Computed values

crystal	symmetry	theory	direction-averaged CLTE at 300 K (full QHA with r2SCAN) [ppm/°C]	absolute ratio of negative- to positive-Grüneisen mode contributions to thermal expansion at 300 K, calculated with r²SCAN [%]
InSnO2	R-3m, no. 166	r²SCAN+rVV10	9.5	1
clinopyroxene CaZnGe2O6	-	r²SCAN	10.6	0.00